a two-atom system of uncharged N and Cs in free space (lowest-lying electronic state obtained) was studied in scalar-relativistic r2SCAN, where its highest occupied orbital energy (0.5 Å apart) equals -3.41 eV, its highest occupied orbital energy (0.6 Å apart) equals -3.09 eV, its highest occupied orbital energy (0.7 Å apart) equals -2.53 eV, its highest occupied orbital energy (0.8 Å apart) equals -4.05 eV, its highest occupied orbital energy (0.9 Å apart) equals -5.91 eV and its highest occupied orbital energy (1 Å apart) equals -5.66 eV.
a two-atom system of uncharged He and N in free space (lowest-lying electronic state obtained) was studied in scalar-relativistic r2SCAN, where its highest occupied orbital energy (2 Å apart) equals -8.49 eV, its highest occupied orbital energy (2.2 Å apart) equals -8.68 eV, its highest occupied orbital energy (2.4 Å apart) equals -8.78 eV and its highest occupied orbital energy (2.6 Å apart) equals -8.83 eV.
a two-atom system of uncharged Y and Ta in free space (lowest-lying electronic state obtained) was studied in scalar-relativistic r2SCAN, where its highest occupied orbital energy (1.4 Å apart) equals -3.73 eV, its highest occupied orbital energy (1.5 Å apart) equals -3.58 eV, its highest occupied orbital energy (1.6 Å apart) equals -3.28 eV, its highest occupied orbital energy (1.8 Å apart) equals -2.85 eV, its highest occupied orbital energy (2 Å apart) equals -3.42 eV and its highest occupied orbital energy (2.2 Å apart) equals -3.22 eV.
Within scalar-relativistic r2SCAN, a two-atom system of uncharged Fe and Se in free space (lowest-lying electronic state obtained) is found to have a highest occupied orbital energy (1.2 Å apart) of -4.86 eV, a highest occupied orbital energy (1.3 Å apart) of -4.80 eV, a highest occupied orbital energy (1.4 Å apart) of -4.93 eV, a highest occupied orbital energy (1.5 Å apart) of -5.02 eV, a highest occupied orbital energy (1.6 Å apart) of -5.00 eV and a highest occupied orbital energy (1.8 Å apart) of -4.98 eV.